crystal  symmetry  system  method  remark  result
Ge4SSe2Te  Pm  -  rev-vdW-DF2  -  shortest center-to-vertex distance in the Ge coordination polyhedron 2.408 angstrom; longest center-to-vertex distance in the Ge coordination polyhedron 2.835 angstrom
ordered Si0.5Ge0.25Sn0.25  Cm, No. 8  -  LDA  -  shortest center-to-vertex distance in the Ge coordination polyhedron 2.414 angstrom; longest center-to-vertex distance in the Ge coordination polyhedron 2.612 angstrom
ordered Sn0.5Ge0.25Si0.25  Pm, No. 6  -  PBE  -  shortest center-to-vertex distance in the Ge coordination polyhedron 2.494 angstrom; longest center-to-vertex distance in the Ge coordination polyhedron 2.727 angstrom
MgGeN2  P3m1  +0.8% uniaxial strain along [0001]  PBE  doubtful  shortest center-to-vertex distance in the Ge coordination polyhedron 1.788 angstrom; longest center-to-vertex distance in the Ge coordination polyhedron 1.788 angstrom
Sn2GeSe6  C2/m, No. 12  -  PBE+D3(BJ)  -  shortest center-to-vertex distance in the Ge coordination polyhedron 2.590 angstrom; longest center-to-vertex distance in the Ge coordination polyhedron 2.622 angstrom
WGeSi  Pm, No. 6  -  PBE  -  shortest center-to-vertex distance in the Ge coordination polyhedron 2.633 angstrom; longest center-to-vertex distance in the Ge coordination polyhedron 2.742 angstrom
Ge8S3Se5  C2/m  -  r2SCAN  -  shortest center-to-vertex distance in the Ge coordination polyhedron 2.717 angstrom; longest center-to-vertex distance in the Ge coordination polyhedron 2.808 angstrom
Ni3IrGe2Si2  Pm, No. 6  -  PBEsol  -  shortest center-to-vertex distance in the Ge coordination polyhedron 2.354 angstrom; longest center-to-vertex distance in the Ge coordination polyhedron 2.783 angstrom
GeHf2O6  C222, No. 21  (100) in-plane biaxial strain of -1%  PBE  doubtful  shortest center-to-vertex distance in the Ge coordination polyhedron 1.765 angstrom; longest center-to-vertex distance in the Ge coordination polyhedron 1.765 angstrom
Y2GeO5  C2/c, No. 15  -  PBE  -  shortest center-to-vertex distance in the Ge coordination polyhedron 1.760 angstrom; longest center-to-vertex distance in the Ge coordination polyhedron 1.792 angstrom
ordered Sn0.5Ge0.5O  -  sheet  PBE  doubtful  shortest center-to-vertex distance in the Ge coordination polyhedron 1.930 angstrom
ZrGe2SiO8  C2, No. 5  -  PBEsol  -  shortest center-to-vertex distance in the Ge coordination polyhedron 1.737 angstrom; longest center-to-vertex distance in the Ge coordination polyhedron 1.751 angstrom
SnGe2Se3  Cm, No. 8  -  PBEsol  -  shortest center-to-vertex distance in the Ge coordination polyhedron 2.628 angstrom; longest center-to-vertex distance in the Ge coordination polyhedron 3.148 angstrom
Ge3C  C2/m, No. 12  -  r2SCAN  -  shortest center-to-vertex distance in the Ge coordination polyhedron 2.032 angstrom; longest center-to-vertex distance in the Ge coordination polyhedron 2.138 angstrom
Ge2N2O  Cc, No. 9  -  PBEsol  -  shortest center-to-vertex distance in the Ge coordination polyhedron 1.794 angstrom; longest center-to-vertex distance in the Ge coordination polyhedron 1.859 angstrom
SnGe2Si2  Cm  -  PBEsol  -  shortest center-to-vertex distance in the Ge coordination polyhedron 2.410 angstrom; longest center-to-vertex distance in the Ge coordination polyhedron 2.636 angstrom